DFT results

We ran r2SCAN on MgPdAl intermetallic (space group P6̄2m) and found that its E_form is -0.60 eV per atom.
When SrY3Mg2 (space group P6/mmm) is calculated with PBEsol, the E_form is 0.18 eV per atom.
When wurtzite carborundum is calculated with r2SCAN+rVV10, the E_form is -0.32 eV per atom. Experiment gives SiC (cubic, beta, F-43m) a formation enthalpy of -65.3 kJ/mol (298.15 K).
When LuAc₂GaO₆ (lutetium actinium gallium oxide) (space group Fm3̄m) is calculated with r2SCAN, the E_form is -3.28 eV per atom.
We ran r2SCAN+rVV10 on Ca₇F₁₂ (calcium fluoride) (space group P1̄) and found that its E_form is -4.01 eV per atom.
We ran r2SCAN+rVV10 on Na4H3 (space group R-3m) and found that its E_form is -0.22 eV per atom.
When Ti₃C₂As (space group P6₃/mmc) is calculated with r2SCAN, the E_form is -1.01 eV per atom.
When Li24(PO3)(PO4)7 (space group Cm) is calculated with r2SCAN+rVV10, the E_form is -2.57 eV per atom.
When Na₂LuScO₄ (sodium lutetium scandium oxide) (space group R3̄m) is calculated with r2SCAN, the E_form is -3.07 eV per atom.
We ran r2SCAN on BaTc4P2 (space group Cmmm) and found that its E_form is -0.61 eV per atom.
When Sn₉P₈S (space group I4/mmm) is calculated with PBEsol, the E_form is -0.10 eV per atom.
We ran r2SCAN on ordered Na₁.₅Li₀.₅WO₄ (space group P1) and found that its E_form is -2.32 eV per atom.
When Ge₂Sb₂TeSe₂S₂ (space group P3̄m1) is calculated with optB86b-vdW, the E_form is -0.21 eV per atom.
When Ba₂TiSnO₆ (barium titanium tin oxide) (space group Fm3̄m) is calculated with r2SCAN, the E_form is -2.94 eV per atom.
We ran HSE06+D3 on indium monoiodide (space group Cmcm) and found that its E_form is -0.48 eV per atom. Experimentally, it has a formation enthalpy of -27.8 kcal/mol (298 K).
We ran r2SCAN on TiIrGe (titanium iridium germanide) (space group Pnma) and found that its E_form is -0.78 eV per atom.